compound & space group & case & functional & γ_surf [J/m²] \\
\hline
WIrO4(100) & #65 & 13.1 Å film & PET-OMat-S (machine-learned potential) & 1.6 \\